Computed values

Crystal  System  Method  Total spin population on the In atoms [electrons]  Total spin population on the Mg atoms [electrons]  Total spin population on the O atoms [electrons]  Total spin population on the Sn atoms [electrons]
bixbyite indium sesquioxide  defect pair of magnesium replacing indium and tin replacing indium, charge state +1, total spin 1/2, In sites with CN = 6 (avg. In–O 2.18 Å) and CN = 6 (avg. 2.19 Å), point group ≈ C1  r²SCAN on HSE06 geometries  -0.02  -0.01  1.03  0.00